At the HSE06 ΔSCF on r2SCAN+rVV10 geometries level, a C atom (in C8H20MoN3; bonded to N and 3 C; one of 2 alike) of the adsorbed product of the step O-Mo(NtBu)2(NMe2)* + NH3 → O-Mo(NtBu)2(NH2)* + HNMe2 (earlier: Mo(NtBu)2(NMe2)2 binds at O-H and loses NMe2 as HNMe2) on α-cristobalite SiO2(101) with 4.9 single silanols per nm² (coverage 0.61 per nm²) (remark: not checked against measurements; the product may have lower forms) shows a core-level C 1s binding-energy shift (relative to C bonded to N and 3 C in gaseous Mo(NtBu)2(NMe2)2) of 0.48 eV.
According to PBEsol ΔSCF on r2SCAN+rVV10 geometries, a C atom (bonded to H, 2 C and Hf; one of 10 alike) of intact adsorbed HfCp2Cl2 on Ru(0001), with a quarter layer of O in hcp hollows (2×2) (coverage 0.99 per nm²) (remark: not checked against measurements) has a core-level C 1s binding-energy shift (relative to C bonded to H, 2 C and Hf in gaseous HfCp2Cl2, after adding the adsorbate-free surface's work function) of -0.92 eV.
According to PBEsol ΔSCF on r2SCAN+rVV10 geometries, a C atom (bonded to 3 C and Pt) of intact adsorbed Pt(MeCp)Me3 on Al2O3(0001) (α phase, clean surface) (coverage 0.73 per nm²) (remark: not checked against measurements) has a core-level C 1s binding-energy shift (relative to C bonded to 3 C and Pt in gaseous Pt(MeCp)Me3) of 0.02 eV.
At the r2SCAN ΔSCF on r2SCAN+rVV10 geometries level, a C atom (in C12H30HfN3; bonded to 2 H, N and C; one of 5 alike) of the adsorbed product of the step O-H* + Hf(NEt2)4 → O-Hf(NEt2)3* + HNEt2 on hydroxylated m-HfO2(-111) with terminal and bridging OH coverages of 2.3 and 2.3 nm⁻² (coverage 0.76 per nm²) (remark: not checked against measurements; the product may have lower forms) shows a core-level C 1s binding-energy shift (relative to C bonded to 2 H, N and C in gaseous Hf(NEt2)4) of -0.05 eV, an initial-state part of the C 1s shift (relative to C bonded to 2 H, N and C in gaseous Hf(NEt2)4) of 0.72 eV and a final-state (screening) part of the C 1s shift (relative to C bonded to 2 H, N and C in gaseous Hf(NEt2)4) of -0.77 eV.
At the PBEsol ΔSCF on r2SCAN+rVV10 geometries level, a C atom (bonded to H, 2 C and Ru, and to Ir of the surface) of intact adsorbed Ru(EtCp)2 on pristine Ir(111) (coverage 0.98 per nm²) (remark: not checked against measurements; partly dissociated, with a bond stretched by over 18%; at best metastable, as a reacted form is lower) shows a core-level C 1s binding-energy shift (relative to C bonded to H, 2 C and Ru in gaseous Ru(EtCp)2, 1.43, 1.43 and 2.18 Å from its heavy neighbours, after adding the adsorbate-free surface's work function) of 0.79 eV.